Computed values

[r²SCAN] Li₂MgRhO₄ (P2/m): nearest neighbours (Rh–O) = 1.99 Å, nearest neighbours (Mg–O) = 2.06 Å, nearest neighbours (Li–O) = 2.07 Å
[r2SCAN+U] K₃FeTa₂O₉ (P-3m1): nearest neighbours (Ta–O) = 1.95 Å, nearest neighbours (Fe–O) = 2.03 Å, nearest neighbours (K–O) = 2.82 Å
[r²SCAN] La2Pd3GaSi4 (P-4m2): nearest neighbours (Pd–Si) = 2.45 Å, nearest neighbours (Ga–Si) = 2.55 Å, nearest neighbours (La–Si) = 3.24 Å
[r2SCAN+rVV10] C₆H₁₈CaN₂O₇ (C2/c): nearest neighbours (O–H) = 0.98 Å, nearest neighbours (N–H) = 1.02 Å, nearest neighbours (C–H) = 1.09 Å, nearest neighbours (C–O) = 1.25 Å, nearest neighbours (Ca–O) = 2.33 Å